Simulation summary

According to BEEF-vdW, TaFe2S4 in Cm (on the lattice of VFe2S4) (remark: doubtful: the cells may be in different spin or electronic states, so their differences needn't come from the stated change) has an average DOS within approximately ±0.2 eV of the Fermi level of 0.562 states/eV per atom.